Computed values

crystal & case & method & remark & transition-state energy relative to the gas-phase reactant [eV] \\
\hline
O loss from adsorbed HCOOH to give CHOH* and O* on Rh(111) after preadsorption of 1.9 C5H5 per nm² & 1.57 nm² cell & r2SCAN+rVV10//rev-vdW-DF2 & the same calculation in rev-vdW-DF2 missed its lab check on clean surfaces' barriers; any barrier to entering the layer is left out; the slab's lower magnetic state isn't used & 0.06 \\
the reaction Mo(CH2CHCH2)Cp(CO)2* → Mo(cyclo[CCHCHCHCH])(CH2CHCH2)(CO)2* + H* on Mo(321) precovered with 6.6 CO per nm² & 1.67 nm² cell & r2SCAN+rVV10//rev-vdW-DF2 & the same calculation in rev-vdW-DF2 missed its lab check on clean surfaces' barriers; the barrier may be far too high, as the path may not begin at the reactant's lowest pose; the barrier may be too low, as DFT didn't follow the whole path; any barrier to entering the layer is left out & -2.29 \\
Si$_3$H$_8$* → SiH$_3$SiHSiH$_3$* + H* step on a NiSi(111) slab with Ni/Si termination and 1.9 acac per nm² already adsorbed & 1.54 nm² cell, acac: acetylacetonate & r2SCAN+rVV10//rev-vdW-DF2 & the same calculation in rev-vdW-DF2 missed its lab check on clean surfaces' barriers; any barrier to entering the layer is left out; the top lies below the separated reactants or products & -0.59 \\
HI* dissociation step to H* + I* on CoAl(110), Al/Co termination, 3.3 I per nm² precoverage & 0.91 nm² cell & rev-vdW-DF2 & this method missed its lab check on clean surfaces' barriers; any barrier to entering the layer is left out; the saddle is mainly another motion than the bond's breaking & -0.78 \\